{"compound": "low-density a-InGaZnO₄ model with ρ = 5.53 g·cm⁻³", "system": "Zn atom (bonded to 4 O; 3.60 Å from the defect) at an O vacancy (charge +2; the missing O was bonded to 3 In and 1 Ga; nearest metals Ga at 2.1 Å, In at 2.4 Å, In at 2.4 Å, In at 2.6 Å and In at 3.1 Å)", "method": "DFT (r2SCAN)", "remark": "such values missed their lab check; a learned potential made the glass", "QCC C_Q for Zn-67 [MHz]": 13.5, "quadrupole asymmetry parameter η": 0.72}
{"compound": "amorphous In-Ga-Zn oxide (In:Ga:Zn = 2:1:1)", "system": "Zn atom (bonded to 5 O; to 4 O without the defect; 2.94 Å from the defect) at an O vacancy (charge 0; the missing O was bonded to 2 In and 1 Ga; nearest metals Ga at 1.6 Å, In at 1.9 Å, In at 2.6 Å, Zn at 2.7 Å and Zn at 2.9 Å)", "method": "DFT (r2SCAN)", "remark": "such values missed their lab check; a learned potential made the glass", "QCC C_Q for Zn-67 [MHz]": 13.8, "quadrupole asymmetry parameter η": 0.44}
{"compound": "amorphous In-Ga-Zn-O (In:Ga:Zn = 1:1:4)", "system": "Zn atom (bonded to 4 O at 1.84 to 2.02 Å), defect-free, quenched sample 3", "method": "LAK on r2SCAN geometries", "remark": "such values missed their lab check; a learned potential made the glass", "QCC C_Q for Zn-67 [MHz]": 25.8}
{"compound": "amorphous indium zinc oxide with an atomic In:Zn ratio of 1:3", "system": "Zn atom (bonded to 4 O; 2.99 Å from the defect) at an O vacancy (charge 0; the missing O was bonded to 2 In and 2 Zn; nearest metals Zn at 1.5 Å, In at 1.9 Å, In at 2.4 Å, Zn at 2.6 Å and Zn at 3.0 Å)", "method": "LAK on r2SCAN geometries", "remark": "such values missed their lab check; a learned potential made the glass; it may ionize in a larger cell; includes a lasting rearrangement of the glass", "QCC C_Q for Zn-67 [MHz]": -14.3}
{"compound": "amorphous In-Ga-Zn-O (In:Ga:Zn = 4:1:1)", "system": "Zn atom (bonded to 5 O; 3.77 Å from the defect) at an O vacancy holding one H (charge -1; as H on metal; the missing O was bonded to 3 In and 1 Zn; nearest metals Ga at 1.7 Å, In at 1.7 Å, In at 2.5 Å, In at 2.9 Å and Zn at 3.2 Å)", "method": "HSE06 on r2SCAN geometries", "remark": "such values missed their lab check; a learned potential made the glass; metals trap two of the electrons, and in HSE06 such forms are almost never as stable as charge +1", "QCC C_Q for Zn-67 [MHz]": 14.9}
{"compound": "amorphous In-Ga-Zn oxide (In:Ga:Zn = 5:1:6)", "system": "Zn atom (bonded to 4 O; 2.96 Å from the defect) at interstitial H (charge +1; as a hydroxyl; nearest metals Zn at 2.5 Å, In at 2.5 Å, Ga at 2.6 Å, Zn at 2.7 Å and Zn at 3.0 Å)", "method": "LAK on r2SCAN geometries", "remark": "such values missed their lab check; a learned potential made the glass; includes a lasting rearrangement of the glass", "QCC C_Q for Zn-67 [MHz]": 21.5}
{"compound": "amorphous gallium zinc oxide with an atomic Ga:Zn ratio of 1:5", "system": "Zn atom (bonded to 4 O; 3.93 Å from the defect) at an O vacancy holding one H (charge +1; as H on metal; the missing O was bonded to 1 Ga and 2 Zn; nearest metals Ga at 1.9 Å, Zn at 2.0 Å, Zn at 2.6 Å, Zn at 2.8 Å and Zn at 2.9 Å)", "method": "LAK on r2SCAN geometries", "remark": "such values missed their lab check; a learned potential made the glass; includes a lasting rearrangement of the glass", "QCC C_Q for Zn-67 [MHz]": 28.0}
{"compound": "amorphous indium zinc oxide with an atomic In:Zn ratio of 1:2", "system": "Zn atom (neighbours O at 1.88, 1.98 and 2.01 Å; H at 1.68 Å; nearest metal Zn at 2.88 Å; 1.68 Å from the defect) at an O vacancy holding two H (charge 0; as two H on metals; the missing O was bonded to 4 In; nearest metals In at 2.3 Å, In at 2.6 Å, In at 2.6 Å, In at 2.8 Å and Zn at 3.0 Å)", "method": "DFT (r2SCAN)", "remark": "such values missed their lab check; a learned potential made the glass", "QCC C_Q for Zn-67 [MHz]": 14.4, "quadrupole asymmetry parameter η": 0.68}